With DD-RSH-CAM, we obtain for the K_Si defect in beta-Si3N4 a zero phonon line (electron capture at charge -2) of 3.40 eV, a relaxation energy (electron capture at charge -2) of 0.98 eV, a mean phonon energy (electron capture at charge -2) of 94 meV, a lower bound on the Huang Rhys factor (electron capture at charge -2) of 10.4, a classical barrier to nonradiative capture (electron capture at charge -2) of 1.49 eV and an emission peak if radiative (electron capture at charge -2) of 2.42 eV.

Calculations on Co on C's site in 4H-SiC in P63mc (on the 2a site with 4 Si neighbours at a mean 1.89 Å) with HSE06 (remark: a charge may not be stable; this method missed its lab check on levels) yield a zero phonon line (hole capture at charge 0) of 2.28 eV, a relaxation energy (hole capture at charge 0) of 0.58 eV, a mean phonon energy (hole capture at charge 0) of 59 meV, a lower bound on the Huang Rhys factor (hole capture at charge 0) of 9.9, a classical barrier to nonradiative capture (hole capture at charge 0) of 1.25 eV and an emission peak if radiative (hole capture at charge 0) of 1.71 eV.

Calculations on the In_Hf defect in hafnium zirconium oxide (HfZrO4) in Cmmm, #65 with r2SCAN with HSE06 band edges + a polaron self-interaction correction (remark: this method missed its lab check on levels) yield a zero phonon line (electron capture at charge 0) of 4.64 eV, a relaxation energy (electron capture at charge 0) of 1.29 eV, a mean phonon energy (electron capture at charge 0) of 49 meV, a lower bound on the Huang Rhys factor (electron capture at charge 0) of 26.4, a classical barrier to nonradiative capture (electron capture at charge 0) of 2.18 eV and an emission width at 300 K (electron capture at charge 0) of 0.69 eV.

Calculations on the Pd_i defect in C-type Y2O3 with HSE06 (remark: a lower state may be missing; this method missed its lab check on levels) yield a zero phonon line (hole capture at charge 0) of 2.89 eV, a relaxation energy (hole capture at charge 0) of 1.84 eV, an emission peak if radiative (hole capture at charge 0) of 1.06 eV and an emission width at 300 K (hole capture at charge 0) of 0.78 eV.

Calculations on the Ti_Cd defect in wurtzite CdS with DD-RSH-CAM (remark: this method missed its lab check on levels) yield a zero phonon line (electron capture at charge +2) of 1.99 eV, a relaxation energy (electron capture at charge +2) of 0.64 eV, a mean phonon energy (electron capture at charge +2) of 44 meV, a lower bound on the Huang Rhys factor (electron capture at charge +2) of 14.6, a classical barrier to nonradiative capture (electron capture at charge +2) of 0.72 eV and an emission peak if radiative (electron capture at charge +2) of 1.35 eV.

With HSE06, we obtain for interstitial Ar in InAl7N8 in Cm (an ordered alloy) (remark: the carriers may be the host's own; a lower state may be missing; this method missed its lab check on levels) a zero phonon line (electron capture at charge +1) of 2.52 eV, a relaxation energy (electron capture at charge +1) of 0.87 eV, a mean phonon energy (electron capture at charge +1) of 81 meV, a classical barrier to nonradiative capture (electron capture at charge +1) of 0.78 eV, an emission peak if radiative (electron capture at charge +1) of 1.65 eV and an emission width at 300 K (electron capture at charge +1) of 0.65 eV.

Calculations on interstitial W in zinc-blende GaP in F-43m with HSE06 (remark: a lower state may be missing; this method missed its lab check on levels) yield a zero phonon line (electron capture at charge +1) of 1.16 eV, a relaxation energy (electron capture at charge +1) of 0.17 eV, a mean phonon energy (electron capture at charge +1) of 28 meV, a lower bound on the Huang Rhys factor (electron capture at charge +1) of 6.0, a classical barrier to nonradiative capture (electron capture at charge +1) of 1.46 eV and an emission peak if radiative (electron capture at charge +1) of 1.00 eV.

Calculations on the B_i defect in tungstenite (WS2) in P6_3/mmc, #194 with r2SCAN+rVV10 with HSE06 band edges (remark: a lower state may be missing; a charge may not be stable) yield a zero phonon line (electron capture at charge 0) of 1.00 eV, a relaxation energy (electron capture at charge 0) of 0.05 eV and an emission width at 300 K (electron capture at charge 0) of 0.12 eV.

With HSE06, we obtain for the W_i defect in diamond (C) (remark: a lower state may be missing; not converged with the cell's size; this method missed its lab check on levels) a zero phonon line (electron capture at charge +1) of 4.42 eV, a relaxation energy (electron capture at charge +1) of 0.43 eV, a mean phonon energy (electron capture at charge +1) of 101 meV, a lower bound on the Huang Rhys factor (electron capture at charge +1) of 4.2, a classical barrier to nonradiative capture (electron capture at charge +1) of 9.31 eV and an emission peak if radiative (electron capture at charge +1) of 3.99 eV.

With HSE06, we obtain for the Ti_i defect in CuAu-ordered GaAlAs2 (an ordered alloy) (remark: a lower state may be missing; this method missed its lab check on levels) a zero phonon line (electron capture at charge +2) of 1.17 eV, a relaxation energy (electron capture at charge +2) of 0.14 eV, a mean phonon energy (electron capture at charge +2) of 29 meV, a lower bound on the Huang Rhys factor (electron capture at charge +2) of 5.0, a classical barrier to nonradiative capture (electron capture at charge +2) of 1.87 eV and an emission peak if radiative (electron capture at charge +2) of 1.03 eV.

Calculations on the Mn_Cu defect in cuprite (Cu2O) with HSE06 (remark: this method missed its lab check on levels) yield a zero phonon line (hole capture at charge 0) of 1.35 eV, a relaxation energy (hole capture at charge 0) of 0.11 eV, a mean phonon energy (hole capture at charge 0) of 40 meV, a lower bound on the Huang Rhys factor (hole capture at charge 0) of 2.7, a classical barrier to nonradiative capture (hole capture at charge 0) of 3.64 eV and an emission peak if radiative (hole capture at charge 0) of 1.25 eV.

With HSE06, we obtain for the Pt_Si defect in sinoite (Si2ON2) a zero phonon line (hole capture at charge -2) of 4.00 eV, a relaxation energy (hole capture at charge -2) of 1.06 eV, a mean phonon energy (hole capture at charge -2) of 71 meV, a lower bound on the Huang Rhys factor (hole capture at charge -2) of 14.9, a classical barrier to nonradiative capture (hole capture at charge -2) of 2.02 eV and an emission peak if radiative (hole capture at charge -2) of 2.93 eV.

With r2SCAN with HSE06 band edges, we obtain for the As_Al defect in Al7BN8 in Cm, #8 (an ordered alloy, on the 4b site with 4 N neighbours at a mean 1.90 Å) a zero phonon line (hole capture at charge 0) of 2.87 eV, a relaxation energy (hole capture at charge 0) of 0.97 eV, a mean phonon energy (hole capture at charge 0) of 76 meV, a lower bound on the Huang Rhys factor (hole capture at charge 0) of 12.8, a classical barrier to nonradiative capture (hole capture at charge 0) of 0.94 eV and an emission width at 300 K (hole capture at charge 0) of 0.67 eV.

Calculations on the Cr_Al defect in rhombohedral AlF3 with HSE06 (remark: this method missed its lab check on levels) yield a zero phonon line (hole capture at charge -1) of 7.91 eV, a relaxation energy (hole capture at charge -1) of 2.05 eV, a mean phonon energy (hole capture at charge -1) of 70 meV, a lower bound on the Huang Rhys factor (hole capture at charge -1) of 29.0, a classical barrier to nonradiative capture (hole capture at charge -1) of 4.20 eV and an emission peak if radiative (hole capture at charge -1) of 5.87 eV.

With HSE06, we obtain for Ge on Al's site in zinc-blende AlAs in F-43m (remark: this method missed its lab check on levels) a zero phonon line (hole capture at charge 0) of 1.85 eV, a relaxation energy (hole capture at charge 0) of 0.23 eV, a mean phonon energy (hole capture at charge 0) of 35 meV, a lower bound on the Huang Rhys factor (hole capture at charge 0) of 6.7, a classical barrier to nonradiative capture (hole capture at charge 0) of 2.82 eV and an emission peak if radiative (hole capture at charge 0) of 1.62 eV.

With HSE06, we obtain for the N_i defect in polar orthorhombic ZrO2 (remark: a lower state may be missing; this method missed its lab check on levels) a zero phonon line (hole capture at charge -1) of 2.83 eV, a relaxation energy (hole capture at charge -1) of 1.28 eV, a mean phonon energy (hole capture at charge -1) of 79 meV, a lower bound on the Huang Rhys factor (hole capture at charge -1) of 16.2, a classical barrier to nonradiative capture (hole capture at charge -1) of 0.47 eV and an emission peak if radiative (hole capture at charge -1) of 1.56 eV.